First-principles data

Crystal; Space group; System; Functional; Cell volume per atom [A^3/atom]
rhombohedral Al₄HfZrC₅; R3m; at 6 GPa; LDA; 11.3